RPBE//rev-vdW-DF2 gives the MoO2I2 + B → MoO2I + BI reaction with all species adsorbed on Mo(110) (remark: this method puts whole depositions too far uphill; a bond is so stretched that an adsorbate may be little more than its pieces) a ΔrE for separately adsorbed species of 0.47 eV. r²SCAN+rVV10//rev-vdW-DF2 predicts that the reaction RuO(cod)* → Ru(cod)* + O* on Ru(0001) (cod: 1,5-cyclooctadiene) (remark: this method puts whole depositions too far uphill) has a ΔrE for separately adsorbed species of -0.22 eV. HSE06-D3(BJ)//r²SCAN+rVV10 gives the reaction O-[C4H12NSi]* + HfCp2Me2 → O-Hf(C5H5)2Me* + [C4H12NSi]Me (HfCp2Me2 = bis(cyclopentadienyl)dimethylhafnium) at a full inhibitor layer of bis(dimethylamino)dimethylsilane (bound by SiMe2(NMe2)2 + H* → SiC4H12N* + C2H7N; 2.1 per nm²) on amorphous SiO2 with 4.1 OH per nm² (1.45 nm² cell) (remark: not checked against measurements; one patch of a glass that a learned potential made; the slab has a lower form) a ΔE_rxn (separated reactants → adsorbed products) of -1.04 eV and a net reaction energy with reactants and products at infinite separation of -0.37 eV. optB88-vdW//rev-vdW-DF2 gives the reaction Al(EtCp)I2* → AlI2* + (EtCp)* on Al/Ir-terminated IrAl(110) (remark: this method puts whole depositions too far uphill) a ΔrE for separately adsorbed species of 0.10 eV. RPBE//rev-vdW-DF2 predicts that *SiH2N(C(CH3)(NCH3))(CH3) → *Me-amd + *SiH2 on CoSi2(111) (Si-term.) (Me-amd: N,N'-dimethylacetamidinate) (remark: not checked against measurements) has a ΔrE for separately adsorbed species of 0.24 eV. r²SCAN+rVV10//rev-vdW-DF2 predicts that the reaction Ti(N(CH3)2)Cl* → Ti(N(CH3)2)* + Cl* on Si-terminated C49-TiSi2(021) (axes a < c < b) (remark: this method puts whole depositions too far uphill) has a ΔrE for separately adsorbed species of 0.25 eV. r²SCAN+rVV10 gives the reaction Hf(NEtMe)4 → C12H31HfN4* + H* (by C-H scission; Hf(NEtMe)4 = tetrakis(ethylmethylamido)hafnium) at a full inhibitor layer of acetylacetone (enol) (bound by Hacac → C5H7O2* + ½ H2; 2.7 per nm²) on bare Cu(111) (1.48 nm² cell) (remark: not checked against measurements; a product has no bond to the surface, and might desorb; the inhibitors move aside, over an unknown barrier) a ΔE_rxn (separated reactants → adsorbed products) of 0.35 eV. rev-vdW-DF2 predicts that the reaction TiHCl* → TiCl* + H* on N/Ti-terminated TiN(100) (remark: this method puts whole depositions too far uphill) has a ΔrE for separately adsorbed species of 1.38 eV.